Ti3CAsN (P-3m1); DFT (r2SCAN); number of electrons in occupied 4p states per As atom 3.7; As 4p-band center vs. EF (occupied states) -3.72 eV; number of electrons in occupied 2p states per N atom 4.2; N 2p-band center vs. EF (occupied states) -5.58 eV
Sc2HfZrAs4 (P2/m, monoclinic); DFT (r2SCAN); Im ε_inter at ħω = 3 eV 11; Im ε_inter at ħω = 5 eV 11
SrAgGa2Ge (Imm2, orthorhombic); DFT (r2SCAN); bulk modulus B0 61 GPa
Sc10B2Cl15 (P-1, triclinic); DFT (r2SCAN); number of electrons in occupied 3d states per Sc atom 1.7; Sc 3d-band center vs. EF (occupied states) -3.04 eV; number of electrons in occupied 2p states per B atom 2.8; B 2p-band center vs. EF (occupied states) -1.90 eV; number of electrons in occupied 3p states per Cl atom 5.5; Cl 3p-band center vs. EF (occupied states) -5.90 eV
MgIrAl (P-62m, hexagonal); DFT (r2SCAN); first-neighbor distance r(Ir–Al) 2.47 Å; first-neighbor distance r(Mg–Ir) 2.73 Å
Mg2HfPd9 (P4/mmm, tetragonal); DFT (r2SCAN); product of resistivity and electron mean free path along the least favourable axis 14.0 ×10⁻¹⁶ Ω m²
La3Ir7Zn2 (R-3m, rhombohedral); DFT (r2SCAN); CIELAB lightness 83; CIELAB a* 0.00; b* (CIELAB color) 4; chroma C* 4
Ni2RuPt (P4/mmm); DFT (r2SCAN); bare plasma frequency ωpl 5.72 eV; Fermi velocity vF (rms) 4.59 ×10⁵ m/s; interconnect figure of merit ρλ 7.47 ×10⁻¹⁶ Ω m²; minimum plasma frequency 4.70 eV; maximum plasma frequency 6.17 eV; ρ × λ (best axis) 6.32 ×10⁻¹⁶ Ω m²